Simulation summary

* PbCdTe$_{2}$ [R-3m], +2.4% uniaxial strain along [0001]: r2SCAN (remark: doubtful: the gap is so narrow that the bands may be crossed or inverted) calculated energy band gap 0.05 eV